First-principles data

Within hybrid DFT (HSE06), a slab cut parallel to the (110) plane of Ta5W4Ru (approx. thickness 9 Å, Cu instead of the outermost Ru) is found to have a DOS within ~0.2 eV of EF of 0.564 states/eV per atom.

A magnesium atom occupying a scandium lattice site (MgSc) (next to 6 Ga, 2 Mn and 6 Sc) in Sc6MnGa5 (Immm) (site fraction 1/12) was studied in hybrid DFT (HSE06), where its DOS within ~0.4 eV of EF equals 0.291 states/eV per atom.

Ag2In4BiSbTe4 (C222) was studied in DFT (PBEsol), where its formation energy per atom equals -0.1 eV per atom.

Within DFT (r2SCAN), a boron atom occupying a tin lattice site (BSn) in scrutinyite-type SnO2 (site fraction 1/8) is found to have a unit cell dimension a of 4.599 angstrom, a unit-cell edge length b of 5.826 angstrom, a lattice constant c of 5.183 angstrom, a mean distance between the dopant and its 6 nearest neighbours of 2.070 angstrom and a change in average atomic volume of -2.606 %.

Within SevenNet-l3i5 (machine-learned potential), NaBa2RuO6 (Fm-3m) is found to have a formation energy per atom of -1.8 eV per atom.

Within DFT-LDA, a neutral selenium vacancy (VSe) in Y8CSe3S4 (R-3m) (relative to the pure elements, supercell of 32 atoms) (remark: doubtful: it includes the strain energy of another functional's geometry) is found to have a ΔEf of 4.3 eV.

Within hybrid DFT (HSE06), O substituting for N (next to 6 Ta) in Ta2NbCN2 (P3m1) (1 in 8) is found to have a DOS within ~0.4 eV of EF of 0.281 states/eV per atom.

Within DFT (PBEsol), a neutral indium vacancy (VIn) in Ba2In2O5 (C2/c) (supercell of 36 atoms) is found to have a M_tot per cell of 3 Bohr magnetons and a maximum local spin moment of 0.614 Bohr magnetons.